Computed values

- HfPt2NiSi4 (space group Pm), Ge_{Si} (next to 2 Ni), site fraction 1/16: vdW-DF2 density of states within about 0.4 eV of the Fermi level 0.367 states/eV per atom
- TiNbAl2 (space group P4/mmm), Vac_{Al} (q = 0), supercell size: 32 atoms: hybrid DFT (HSE06) density of states within about 0.4 eV of the Fermi level 0.477 states/eV per atom